DFT results

The recoil ejection of Zn(OH2) from the surface of reconstructed a-InGaZnO₄ surface with OH, further modified with 5.2 HF per nm² (outward normal recoil direction for the entire Zn(OH₂) unit, held by 2 Zn-O and 2 Zn-F bonds to the surface, Zn 2.09 Å below the uppermost atom, 1.16 nm² slab at 0 K) was studied in r2SCAN molecular dynamics (remark: not checked against measurements; may be off, as the trajectory didn't conserve energy well; a learned potential made the glass; it's so stretched that it may come apart), where its estimated asymptotic outward kinetic energy of ZnF(OH₂) for an initial recoil energy of 14.45 eV equals 0.32 eV.